Computed values

When Al on Si's site next to Ti on Hf's site in HfSiO4 (space group I41/amd) (in its lowest form at each charge) is calculated with HSEsol (remark: the supercell may bias an open shell's anisotropy; not checked against measurements), the slope of the formation energy with tensile biaxial strain in the (001) plane (charge +1, Fermi level at the valence band top) is 111 meV/%, the slope of the formation energy with tensile strain under uniaxial stress along [100] (charge +1, Fermi level at the valence band top, minimum over orientations) is 31 meV/% and the slope of the formation energy with tensile strain under uniaxial stress along [100] (charge +1, Fermi level at the valence band top, maximum over orientations) is 74 meV/%. We ran r²SCAN on a B–Ti defect pair (B_Mg–Ti_Mg) in magnesia (in its lowest form at each charge) (remark: the supercell may bias an open shell's anisotropy; not checked against measurements) and found that its slope of the formation energy with tensile biaxial strain in the (001) plane (charge +1, Fermi level at the valence band top, minimum over orientations) is -102 meV/%, its slope of the formation energy with tensile biaxial strain in the (001) plane (charge +1, Fermi level at the valence band top, maximum over orientations) is -85 meV/%, its slope of the formation energy with tensile strain under uniaxial stress along [110] (charge +1, Fermi level at the valence band top, minimum over orientations) is -74 meV/% and its slope of the formation energy with tensile strain under uniaxial stress along [110] (charge +1, Fermi level at the valence band top, maximum over orientations) is -7 meV/%.